First-principles data

PBEsol predicts that the band of the twist of BH2 bonded to two Ge (one mode per cell) at the reacting site after the step BH3(g) → BH2* + H* (at the two atoms of one dimer (bare Ge and bare Ge)) on clean (2 × 1) Si(001) surface (lateral cell size 2.4 nm²) (remark: not checked against measurements; the product may have lower forms) has an out-of-plane IR intensity per cell of 0.0 km/mol.

PBEsol predicts that the band of the bend of OH bonded to Si (mixed with the Si-O stretch of OH bonded to Si; one mode per cell) at the reacting site before the step O-H* + HfCl4 → O-HfCl3* + HCl on dried a-SiO2 with strained, exposed Si and 1.4 × 10¹⁴ free OH groups per cm² (lateral cell size 1.5 nm²) (remark: not checked against measurements; one small patch, and a learned potential made the glass) has an out-of-plane IR intensity per cell of 54 km/mol.